Calculations on ordered Na₀.₅Li₀.₅Se (P6₃/mmc, No. 194) with PET-OMat-S (machine-learned potential) (remark: without LO-TO splitting) yield a highest phonon wavenumber at q = 0 (without LO–TO splitting) of 223 cm-1. With DFT-PBEsol, we obtain for ordered Ga₀.₅Al₀.₅P₀.₅Sb₀.₅ (Pmm2, No. 25) (remark: without LO-TO splitting) a highest phonon wavenumber at q = 0 (without LO–TO splitting) of 395 cm-1. Calculations on SnSi (F-43m) (-3% biaxial strain in the (111) plane) with PET-MAD-S 1.6+D3(BJ) (machine-learned potential) (remark: without LO-TO splitting) yield a highest phonon wavenumber at q = 0 (without LO–TO splitting) of 362 cm-1. With DFT-PBEsol, we obtain for MgSnN₂ (magnesium tin nitride) (P3m1, No. 156) (at 5 GPa) (remark: without LO-TO splitting) a highest phonon wavenumber at q = 0 (without LO–TO splitting) of 678 cm-1.